Simulation summary

Calculations on the reaction SiH4* → SiH3* + H* on Ni/Si-terminated NiSi(111) precovered with 1.9 Me-amd per nm² (1.54 nm² cell, Me-amd: N,N'-dimethylacetamidinate) with rev-vdW-DF2 (remark: the search may have missed a lower arrangement of the layer) yield a silicon-hydrogen distance in the activated complex (bond being broken) of 2.05 angstrom, a rigid-slab imaginary frequency at the first-order saddle point, given as a positive number of 480 cm⁻¹, a net Bader charge of the adsorbate at the transition state of -0.14 e and a change in forward activation energy on including zero-point energy of -0.04 eV.